An O atom (bonded to 1 In and 2 Ga; 3.16 Å from the defect) at an O vacancy holding one H (charge +1; as H on metal; the missing O was bonded to 1 In, 1 Ga and 1 Zn; nearest metals Ga at 1.9 Å, In at 2.1 Å, Zn at 2.2 Å, Ga at 3.5 Å and Zn at 3.6 Å) in amorphous InGaZnO_x (In/Ga/Zn molar ratio 1/4/1) was studied in r2SCAN meta-GGA (remark: not checked against measurements; a learned potential made the glass; without the cell's charged background, about 0.2 eV higher per unit of positive charge; with the core hole its sign may differ), where its O 1s binding energy shift in the initial-state approximation, relative to the O mean in the pristine film equals -0.09 eV and its initial-state chemical shift of the O 1s XPS binding energy from the same atom's defect-free value equals 0.14 eV.
Within r2SCAN meta-GGA, an O atom (bonded to 1 In and 2 Ga; 2.33 Å from the defect) at an O vacancy (charge +2; the missing O was bonded to 1 In and 2 Ga; nearest metals Ga at 2.0 Å, Ga at 2.1 Å, In at 2.2 Å, Ga at 3.3 Å and Ga at 3.5 Å) in amorphous In-Ga oxide (In:Ga = 1:2) (remark: not checked against measurements; a learned potential made the glass; without the cell's charged background, about 0.2 eV higher per unit of positive charge; with the core hole its sign may differ) is found to have an O 1s binding energy shift in the initial-state approximation, relative to the O mean in the pristine film of 0.74 eV and an initial-state chemical shift of the O 1s XPS binding energy from the same atom's defect-free value of 1.10 eV.